Calculated properties

orthorhombic RuNiGe2 (Pmn21, #31) by PBEsol => lattice constant a 3.137 Å, cell parameter along the b axis 5.593 Å, unit-cell edge length c 6.328 Å, D_calc 9.125 g/cm^3, average nearest-neighbor distance 2.398 Å, shortest interatomic contact 2.383 Å
AlWMo (I4mm), (100) surface, 6.5 Å film by r²SCAN => electronic density of states near the Fermi level (within about 0.2 eV) 0.625 states/eV per atom
tetragonal GeSiO4 (I41md, #109), (110) surface, 8.6-Å-thick slab by PBEsol => specific surface energy 1.1 J m-2
hexagonal TaNbN2 (P-6m2, #187), (11-20) surface, 5.9-Å-thick slab by PET-MAD-S 1.6 (machine-learned potential) => specific surface energy 2.6 J m-2
tetragonal RhCuAl4 (I422, #97) by RPBE => electronic density of states near the Fermi level (within about 0.4 eV) 0.417 states/eV per atom
hexagonal Al3B3N3SbP2 (P-62m, #189) by LDA (remark: doubtful: it includes the strain energy of another functional's geometry) => ΔEf -0.4 eV/atom
monoclinic K3RbTa4O12 (C2, #5) by SevenNet-l3i5 (machine-learned potential) => cell volume per atom 17 Å³/atom
orthorhombic LiC (Immm, #71) by r²SCAN => calculated direct band gap 3.962 eV
orthorhombic PdNiGe2 (Pmn21, #31), (100) surface, 3.5-Å-thick slab by r²SCAN => E_vac − EF 5.0 eV
trigonal ScGe2SbS5 (P3m1, #156), two-dimensional crystal, 2 ML by rVV10 => calculated band-gap energy 0.0 eV
trigonal Ge5Si3 (P3m1, #156) by GFN1-xTB (tight binding) => calculated energy gap between occupied and unoccupied states 0.161 eV
tetragonal AgBiCrMoO8 (I-4, #82) by PBEsol => cell volume per atom 13 Å³/atom